DFT results

half-Heusler HfPtSn was studied in AM05, where its calculated band gap equals 0.9 eV.
Within r²SCAN0, Cr1 F2 (P21/c, no. 14) is found to have a calculated band gap of 5.0 eV.
Experimentally, In2 Na2 S6 Si1 (Cc) has a band gap of 3.27 eV (monoclinic). In2 Na2 S6 Si1 (Cc, no. 9) (using the r²SCAN-relaxed structure) was studied in HISS, where its calculated band gap equals 4.0 eV.
Within B3LYP, La2 O2 Te1 (I4/mmm, no. 139) is found to have a calculated band gap of 3.2 eV.